Calculated properties

Formula  Case  Functional  Remark  Result
monoclinic gallium(III) oxide  beryllium–fluorine defect pair (Be_Ga–F_O), charge +1, spin 1/2, on the Ga site with 4 O at a mean 1.84 Å and the O site with 3 Ga at a mean 1.91 Å, about C1 symmetry, nucleus: Ga with 4 O at 1.81 to 1.93 Å, 1.93 Å from the atom with the most spin  r2SCAN on HSE06 geometries  the isotropic part lacks core polarization; in a test radical the isotropic part was over 25% off the all-electron value  isotropic hyperfine parameter a(⁶⁹Ga) -69.1 MHz; axial hyperfine coupling constant b of ⁶⁹Ga (with A∥ = a + 2b) -1.43 MHz
gaseous SiH(NMe2)  name: (dimethylamido)hydridosilicon  G0W0@ωB97X-D3(BJ)//ωB97X-D3(BJ)  not checked against measurements  binding energy of the occupied level numbered 10 from the HOMO, degenerate sets counted once 21.1 eV; binding energy of the occupied level numbered 11 from the HOMO, degenerate sets counted once 23.3 eV; binding energy of the occupied level numbered 12 from the HOMO, degenerate sets counted once 28.1 eV
gaseous Li(OH)  name: hydroxolithium  binary-encounter-Bethe (BEB) theory on G0W0 levels//ωB97X-D3(BJ)  not checked against measurements  electron impact energy at maximum σ_ion 73 eV
amorphous indium gallium zinc oxide with an atomic ratio of In:Ga:Zn = 3:2:1  O atom (bonded to 2 In and 2 Ga at 1.88 to 2.29 Å), pristine, quenched model 7  DFT (r2SCAN)  such values missed their lab check; a learned potential made the glass  C_Q(¹⁷O) 3.29 MHz; EFG tensor asymmetry 0.18
amorphous ZrSiO4  reaction Zr-O + NH3 → Zr-NH2 + H-O of one molecule with one Zr-O bond, at one 1.93 Å bond picked for a low transition state and for a low product, with the attacked Zr bonded to 7 O, and the leaving O to 2 Zr at an angle of 116° to the bond  r2SCAN+rVV10  a learned potential made the glass; other bonds change too; the attacked bond doesn't fully break  zero-point energy correction to the transition-state energy relative to the free gas and the empty glass 0.00 eV; reaction-energy zero-point correction ΔZPE (free gas and pristine glass as reference) 0.11 eV
aqueous half-reaction [WOF(OH)3]⁻ + H2O + e⁻ ⇌ [WF(OH)5]²⁻  -  PBE0-D3(BJ)/SMD//B3LYP-D4 with no outer waters and a literature proton hydration energy  the same calculation in ωB97M-V/SMD missed its lab check; the method's mean absolute error on like measurements is 0.38 V  standard potential E° vs. SHE -2.09 V
amorphous indium gallium zinc oxide with an atomic ratio of In:Ga:Zn = 10:1:1  O atom (bonded to 3 In and 1 Zn at 1.98 to 2.17 Å), pristine, quenched model 7  DFT (r2SCAN)  such values missed their lab check; a learned potential made the glass  C_Q(¹⁷O) 1.27 MHz; EFG tensor asymmetry 0.70
reaction MoBr₄* + B* → MoBr₃* + BBr* on Mo(110) precovered with 23.2 B per nm²  slab cell with a surface area of 1.12 nm²  r2SCAN+rVV10//rev-vdW-DF2  the same calculation in rev-vdW-DF2 missed its lab check on clean surfaces' barriers; the path may rise further; only an estimate, as no saddle converged  activation barrier from reactants adsorbed at infinite separation 0.66 eV
Ir in place of one Ru atom 2.3 Å below the stepped Ru(10-15) surface  -  BEEF-vdW on rescaled rev-vdW-DF2 geometries  the same calculation in rev-vdW-DF2 missed its lab check on pure metals  substitution energy of Ir for Ru relative to bulk Ir and bulk Ru -0.09 eV; E_seg (vs. equivalent site 3.9 Å deep, negative when this site is preferred) 0.10 eV
Al₂O₃ on (001) germanium  O atom (bonded to 3 Al at 1.70 to 1.87 Å; 2.5 Å from the defect's centre; 3.1 Å into the amorphous Al2O3 from the interface) at an O vacancy (charge 0; 3.5 Å into the amorphous Al2O3 from the interface) in a stack  PBEsol ΔSCF on HSE06 geometries  atoms' shifts narrowly missed their lab check; one small model of the interface  ΔE_B(O 1s) relative to the same atom in the defect-free system 0.38 eV; initial-state contribution to the O 1s core-level shift relative to the same atom without the defect 0.57 eV; ΔE_B^final(O 1s), screening term only, vs. the same atom without the defect -0.19 eV
(La, Ta)-codoped t-ZrO₂ (P42/nmc) with dopants on 6.25% and 6.25% of cation sites, respectively  epitaxially strained to the (001) plane of the polar phase at 0% biaxial strain, in its own lowest-energy orientation, single Zr₂₈La₂Ta₂O₆₄ SQS  DFT (r2SCAN)  the same calculation in r2SCAN+rVV10 missed its lab check  energy referenced to the polar Pca21 film 11.5 meV per formula unit
vanadium-doped P6₃mc ZnO with 1.39% substitution on the zinc sublattice (5.9×10²⁰ dopant atoms/cm³)  neutral dopants arranged periodically, fixed undoped r2SCAN cell, without spin-orbit interaction  DFT (r2SCAN)  not checked against measurements  Fermi energy measured from the bottom of the conduction band in the dopant-free host with as many added electrons and a uniform neutralizing background 0.872 eV